DFT results

r²SCAN gives Fe4MnB2P (space group I4/mcm) a bulk modulus of 193 GPa.
r2SCAN+U predicts that Cr3Ti4P6O24 (space group P-1) has a bulk modulus of 124 GPa.
r2SCAN+U gives Cs2Mn(SO4)2·6H2O (space group P2_1/c) a bulk modulus of 25 GPa.
r²SCAN predicts that Zn2Cu3Pt3 (space group Pmmm) has a bulk modulus of 191 GPa.
r²SCAN predicts that NbSr5N4F2 (space group Amm2) has a bulk modulus of 67 GPa.
r²SCAN predicts that Si2BAs (space group I-42d) has a bulk modulus of 113 GPa.
r2SCAN+rVV10 predicts that Al2Se2S (space group C2/m) has a bulk modulus of 33 GPa.
r²SCAN gives ν-dysprosium orthoborate a bulk modulus of 113 GPa.